Calculated properties

Au₂Sn₅ (I4/mmm, tetragonal), under 8 GPa by TPSS => mean density of states in a window of roughly ±0.2 eV centred on E_F 0.471 states/eV per atom
scheelite-type CaZnF₄ by HSE06@PBE => computed bandgap energy 7.46 eV